Simulation summary

| formula | symmetry | case | theory | result |
|---|---|---|---|---|
| Nb3AsP2 | Cm | +2.25% biaxial strain in the (001) plane | DFT-PBE | largest P–ligand distance in the first coordination shell 2.609 angstrom; lattice strain Δd/d$_{0}$ of the (001) planes -1.744 % |
| WP2 | C2/m | -2.25% uniaxial strain along [100] | DFT-PBEsol | largest P–ligand distance in the first coordination shell 2.736 angstrom; average transverse strain 0.523 % |
| ordered In$_{0.75}$Ga$_{0.25}$P | Pmmm, no. 47 | external pressure of 3 GPa | DFT-PBEsol | largest P–ligand distance in the first coordination shell 2.656 angstrom; relative volume variation -4.805 % |